Computed values

At the rev-vdW-DF2//r2SCAN+rVV10 level, the reaction CoCp2 → C10H9Co* + H* (by C-H scission; CoCp2 = bis(cyclopentadienyl)cobalt) at a full inhibitor layer of acetylacetone (enol) (bound by Hacac → C5H7O2* + ½ H2; 2.7 per nm²), less one molecule per cell, on clean copper (111) surface (A = 1.48 nm² per cell) (remark: not checked against measurements; the inhibitors move aside, over an unknown barrier) shows a transition-state level, with the zero of energy at the separated reactants of 0.22 eV, an activation barrier from the adsorbed state of 1.26 eV, a change in transition-state energy due to the inhibitor (inhibited − uninhibited, most favorable site on each) of 0.22 eV and a ΔE, separated reactants → adsorbed products of -0.62 eV. At the HSE06 on r2SCAN geometries level, an O atom (bonded to 2 Ga and 2 Zn; 2.97 Å from the defect) at an O vacancy holding one H (charge +1; as H on metal; the missing O was bonded to 1 In, 1 Ga and 2 Zn; nearest metals Ga at 1.8 Å, Zn at 1.9 Å, In at 2.4 Å, Zn at 2.6 Å and Ga at 3.6 Å) in a-In–Ga–Zn–O with cation ratio In:Ga:Zn = 1:3:2 (remark: such values missed their lab check; a learned potential made the glass) shows a ¹⁷O C_Q of -2.73 MHz. At the GGA-PBEsol level, N substituting for O in an orthorhombic Hf0.5Zr0.5O2 stack between TiN(111) electrodes with 5.6 nm⁻² excess O (site coordinated to 3 Ti and 1 Zr, 1.3 Å from the electrode's surface plane at interface 2, 6.3×10¹³ cm⁻²) (remark: one site in one model) shows an electrons donated by the defect to the electrode (Bader) of -0.29 and a net Bader charge of the N atom of -1.64 e. According to rev-vdW-DF2 on r2SCAN+rVV10 geometries, one V atom on free-standing pristine hexagonal bilayer SiO2 (remark: not checked against measurements) has a through-plane migration barrier across the sheet from the landing site of 0.43 eV. According to RPBE//r2SCAN+rVV10, the etch step (*O)2SiF(OH) + HF(g) + NH3(g) → (*O)2SiF2 + H2O(g) + NH3(g) (HF replacing OH, with NH3 as the proton's relay) on α-quartz SiO2(0001) with 9.7 geminal silanols per nm² (1.44 nm² cell) (remark: not checked against measurements; a lower adsorbed state, with the proton already passed, may exist; a proton is already shared or passed in the adsorbed state) has a ΔE_ads of the co-adsorbed reactant pair (negative if favorable) of -0.60 eV. According to LAK, Rb2LaNb2O7 (space group Cmcm) (r²SCAN geometry, cell setting with c < b < a) has a ballistic conductance per unit area across the (001) plane of 0.199 ×10¹⁵ S/m², a ballistic conductance per unit area across the (100) plane of 0.00179 ×10¹⁵ S/m², a ballistic conductance per unit area across the (010) plane of 0.192 ×10¹⁵ S/m², a ballistic conductance per unit area across the (110) plane of 0.186 ×10¹⁵ S/m², a ballistic conductance per unit area across the (101) plane of 0.192 ×10¹⁵ S/m² and a ballistic conductance per unit area across the (011) plane of 0.192 ×10¹⁵ S/m². At the DD-PBE0 on HSE06 geometries level, an Au_Si center in beta-Si3N4 (charge -2, spin 1/2, about C1 symmetry, nucleus: Si with 4 N at 1.66 to 1.75 Å, 3.17 Å from the atom with the most spin) (remark: the isotropic part lacks core polarization) shows an isotropic HFCC of ²⁹Si of 12.5 MHz and an anisotropic HF interaction constant b for ²⁹Si (defined by A∥ = a + 2b) of -1.19 MHz. According to detailed balance with unit sticking on RPBE//rev-vdW-DF2, adsorbed MoOCl4 on β-phase Mo2N(001) with a mixed Mo–N termination (remark: the same calculation in rev-vdW-DF2 missed its lab check on binding energies; some starts fell apart, so it may be short-lived) has a log10 k_des(200 °C) in s⁻¹ of -26.9, a log10 k_des(300 °C) in s⁻¹ of -19.0 and a log10 k_des(400 °C) in s⁻¹ of -13.5. At the DFT-LDA level, zinc blende GaN with In on 33.3% of the cation sites (stress-free, one quasi-random Ga32In16N48 cell) (remark: not checked against measurements) shows a ΔE relative to wurtzite of 8.0 meV per formula unit. According to rev-vdW-DF2, the band of the wag of OH2 bonded to Zr (mixed with the rock of OH2 bonded to Zr; 3 modes per cell) on hydroxylated monoclinic ZrO2(-111) with terminal OH, bridging OH and H2O densities of 2.3, 2.3 and 2.3 nm⁻² respectively (in-plane cell area of 1.3 nm²) (remark: not checked against measurements) has an out-of-plane IR intensity per cell of 190 km/mol. According to LAK on r2SCAN geometries, an In atom (bonded to 4 O; to 5 O without the defect; 3.23 Å from the defect) at an O vacancy (charge +2; the missing O was bonded to 1 In, 1 Ga and 1 Zn; nearest metals Zn at 2.3 Å, Zn at 2.8 Å, Ga at 3.0 Å, Ga at 3.0 Å and In at 3.2 Å) in amorphous InGaZnO4 cooled from the melt at 3 K/ps (remark: such values missed their lab check, which had only other elements; a learned potential made the glass) has a ¹¹⁵In quadrupolar coupling constant C_Q of -324 MHz. According to r2SCAN on r2SCAN+rVV10 geometries, an O atom (in OH; bonded to H, and to Si of the surface) of reacted acetylacetone (enol) (split into C5H7O (on Si) and OH (on Si)) on bare Si(100), with buckled dimers (p(2×2)) (coverage 0.85 per nm²) (remark: other products may be lower) has an atoms-in-molecules (AIM) charge on O in the ground state of -1.48 e, a Bader charge on core-ionised O, counting the hole's positive charge of -0.89 e and a Bader electrons gained by the adsorbate upon core-hole creation (overestimates the charge transfer) of 0.18. At the optB88-vdW//rev-vdW-DF2 level, CHCHCCCH2CHC* + O* -> CCHCH2CCCHC* + OH* on Ir (111) (remark: the same calculation in rev-vdW-DF2 missed its lab check; a much lower path may exist) shows an activation energy relative to the separately adsorbed reactants of 1.77 eV. At the r2SCAN+rVV10//rev-vdW-DF2 level, CCHCHCC(ads) → CHCHC(ads) + C2(ads) on RuAl(100) with Al termination (remark: not checked against measurements) shows a reaction energy for separately adsorbed reactants and products of 0.52 eV. According to optB88-vdW//r2SCAN+rVV10, the reaction MoCl5 → MoCl5* (between the inhibitors) at a full inhibitor layer of iodoethane (bound by EtI → C2H4* + I* + ½ H2; 2.7 per nm²) on bare W(110) (1.48 nm² cell) (remark: not checked against measurements; the inhibitors move aside, over an unknown barrier; the top may be a constrained point on the way into the layer) has a transition-state level, with the zero of energy at the separated reactants of -1.40 eV. At the r2SCAN+rVV10 with PBEsol's Born charges and ε∞ level, perovskite BaTiO3 with 3 Ca for Ba in 8 formula units (one quasi-random cell, stress-free, space group Pmm2, pseudocubic axes a ≤ b ≤ c, single domain at 0 K and fixed strain) (remark: this method missed its lab check; the perovskite cell's tilts and polarity may come from its cation order; the cell is polar, so this may be a frozen ferroelectric's response) shows a Tr(ε_static)/3 of 139, a static ε_r (E ∥ a) of 200, a static permittivity ε_b of 192 and a static dielectric constant along c of 26.3.